Simulation summary

SiC (space group P6_3/mmc), neutral Si monovacancy (V_{Si}), 48-atom cell, Si-rich | GGA-PBE | formation energy 1.65 eV